Calculated properties

hybrid DFT (HSE06) run on C vacancy with 4 N in place of 4 Si beside it near the interface of SiO2 on the polar faces of 4H-SiC, 3.8 Å into the 4H-SiC from interface 1, the Si face, (0001), of 4H-SiC against SiO2 (remark: one site in one model; includes a wider rearrangement of the stack; this method missed its lab check) finished: transition level above valence band of 4H-SiC (+3/+2) = 0.27 eV, transition level above valence band of 4H-SiC (+2/+1) = 0.91 eV, transition level above valence band of 4H-SiC (+1/0) = 1.94 eV, transition level above valence band of 4H-SiC (0/-1) = 2.75 eV